DFT results

Crystal	Symmetry	Method	ε′(633 nm)	Imaginary part of the dielectric function at 633 nm
La7In	Fm-3m	DFT-r2SCAN	-19	25
ordered Mg1.5Zn2.5Ga	C2/c	DFT-r2SCAN	-36	28
Ba2PdPt3Ga4	P-4m2	DFT-r2SCAN	-8.2	14
Mg3Ir5Si2	P4/mbm	DFT-r2SCAN	-1.1	13
HoCoGa5	P4/mmm	DFT-r2SCAN	8.1	23
YPd7P2	I4/mmm	DFT-r2SCAN	5.0	23
AgAu3	Cmmm	DFT-r2SCAN	-12	1.5
Ca8PtSn2	C2/m	DFT-r2SCAN	0.25	16
ordered SrMg0.5Zn1.5Sn2	P-4m2	DFT-r2SCAN	11	22
La3Rh7Cu2	R-3m	DFT-r2SCAN	-7.3	27
BaAuGa2Ge	P4mm	DFT-r2SCAN	-5.9	14
Au2CuAl	I-4m2	DFT-r2SCAN	-14	19
Sc3CSe2	C2/m	DFT-r2SCAN	9.5	2.8
LaIr4Zn8	I4/mmm	DFT-r2SCAN	-4.5	8.9
Sc5Ru4Pt	P4/mmm	DFT-r2SCAN	1.6	11
Ba2Ga5Al3	Ibam	DFT-r2SCAN	4.3	28
NbWCo	Fddd	DFT-r2SCAN	3.0	31
Zr3Rh	Cmcm	DFT-r2SCAN	-3.6	26
YIr3Ge2	P6/mmm	DFT-r2SCAN	1.4	22
Ti5Mn4Ag	P4/mmm	DFT-r2SCAN	7.7	23
RhPd3Pt4	I4/mmm	DFT-r2SCAN	-24	23
CaPd8Cu4	I4/mmm	DFT-r2SCAN	-3.4	20
SrAu3In3	Pmmn	DFT-r2SCAN	-13	14
MnFe2AuN	P4/mmm	DFT-r2SCAN	4.1	19